Computed values

| Compound | Case | Method | Remark | Result |
|---|---|---|---|---|
| pristine W(110) | dicarbonyl(methylcyclopentadienyl)(nitrosyl)molybdenum adsorbed on a full inhibitor layer of bis(dimethylamino)dimethylsilane (bound by SiMe2(NMe2)2 → SiC4H12N* + C2H6N*; 1.3 per nm²), less one molecule per cell,, 1.48 nm² cell | transition-state theory on r2SCAN+rVV10 | not checked against measurements; with estimated vibrations | Arrhenius Ea for molecular desorption at 250 °C 4.88 eV; log10 of the frequency factor for molecular desorption in s⁻¹ at 250 °C 22.1; log10 of the molecular desorption rate constant in s⁻¹ at 150 °C -36.0; log10 of the molecular desorption rate constant in s⁻¹ at 250 °C -24.9; log10 of the molecular desorption rate constant in s⁻¹ at 350 °C -17.4 |
| a-SiO2 (4.1 OH/nm²) | (cyclopentadienyl)tris(dimethylamido)hafnium adsorbed on a full inhibitor layer of butanoic acid (bound by nPrCOOH + OH* → C4H7O2* + H2O; 3.4 per nm²), 1.45 nm² cell | transition-state theory on r2SCAN+rVV10 | not checked against measurements; one patch of a glass that a learned potential made; the slab has a lower form; with estimated vibrations | Arrhenius Ea for molecular desorption at 250 °C 0.73 eV; log10 of the frequency factor for molecular desorption in s⁻¹ at 250 °C 19.1; log10 of the molecular desorption rate constant in s⁻¹ at 150 °C 10.4; log10 of the molecular desorption rate constant in s⁻¹ at 250 °C 12.1 |
| amorphous Si3N4 with 4.3 NH2 and 4.3 NH per nm² | HfCl4 adsorbed on a full inhibitor layer of acetic acid (bound by AcOH + NH2* → C2H3O2* + NH3; 4.3 per nm²), less one molecule per cell,, 1.16 nm² cell | transition-state theory on ωB97M-V//r2SCAN+rVV10 | not checked against measurements; one patch of a glass that a learned potential made; the slab has a lower form; with estimated vibrations | Arrhenius Ea for molecular desorption at 250 °C 2.29 eV; log10 of the molecular desorption rate constant in s⁻¹ at 150 °C -10.2; log10 of the molecular desorption rate constant in s⁻¹ at 250 °C -5.0; log10 of the molecular desorption rate constant in s⁻¹ at 350 °C -1.5 |
| pristine Mo(110) | MoCl5 adsorbed on a full inhibitor layer of trimethoxy(phenyl)silane (bound by SiPh(OMe)3 → SiC9H13O3* + ½ H2; 1.3 per nm²), less one molecule per cell,, 1.54 nm² cell | transition-state theory on optB88-vdW//r2SCAN+rVV10 | not checked against measurements; a better pose may have been missed; the adsorbed precursor is ionized, so this holds only at about one per cell; with estimated vibrations | Arrhenius Ea for molecular desorption at 400 °C 1.06 eV; log10 of the molecular desorption rate constant in s⁻¹ at 250 °C 6.6; log10 of the molecular desorption rate constant in s⁻¹ at 400 °C 8.9; log10 of the molecular desorption rate constant in s⁻¹ at 550 °C 10.4 |